DFT results

LiHfRh2 (Fm-3m) | isotropic Eliashberg theory in PBEsol | superconducting T_c within the isotropic approximation to Eliashberg theory: 0.0 K